DFT results

Task: estimate the vdW-DF-C09 result for Cd3Sn5O8 (space group Fmm2, #42).
Answer: formation energy -1.19 eV per atom

Q: What does DFT (LDA) give for ordered Na0.5Li0.5Cl (space group P4/mmm, #123)?
A: The formation energy is -1.97 eV per atom.

Q: What does PET-OMat-S (machine-learned potential) give for ZrWGe2Si2 (space group Amm2)?
A: The formation energy is -0.19 eV per atom.

Task: estimate the MACE-MPA-0 (machine-learned potential) result for CaCd2ZnO4 (space group P1, #1).
Answer: formation energy -1.69 eV per atom